Computed values

- CaTe(100) on top of tetragonal PbTiO$_{3}$(100): r2SCAN+rVV10 with HSE06 band edges valence-band offset (CaTe minus PbTiO$_{3}$) 2.16 eV, conduction-band offset (CaTe minus PbTiO$_{3}$) 1.33 eV